DFT results

DFT-r2SCAN run on amorphous InGaZnO4 of low density (5.53 g/cm³), In atom (bonded to 5 O; to 6 O without the defect; 2.57 Å from the defect) at an O vacancy holding two H (charge +2; as one H on metal and a hydroxyl; the missing O was bonded to 4 In; nearest metals In at 2.3 Å, In at 2.3 Å, In at 2.3 Å, In at 2.6 Å and Ga at 3.6 Å) (remark: not checked against measurements; a learned potential made the glass; without the cell's charged background, about 0.2 eV higher per unit of positive charge; with the core hole its sign may differ) finished: initial-state In 1s binding-energy shift (relative to its element's mean in the defect-free film) = 0.59 eV, initial-state In 1s binding-energy shift (relative to the same atom without the defect) = 0.20 eV